Simulation summary

* Ce3FeN [Pm-3m]: r²SCAN (remark: not the ground state) magnetic moment 1.05 μB per atom
* CuFe2IO6 [R3]: r2SCAN+rVV10 magnetic moment 0.00 μB per atom
* FeCo3Al2 [P4/mmm]: WC magnetic moment 0.84 μB per atom
* MoMn2Pt [P4/mmm]: optB88-vdW (remark: doubtful) magnetic moment 0.48 μB per atom